barium metal (Im3̄m) | PBEsol | C33: 12.6 GPa | C44: 11.2 GPa | C66: 11.2 GPa [experimental value: C44 = 9.5 GPa (single crystal)]
cubic potassium tantalum oxide | RPBE | C33: 384 GPa | C44: 97.5 GPa | C66: 97.5 GPa [experimental value: C44 = 107.1 GPa]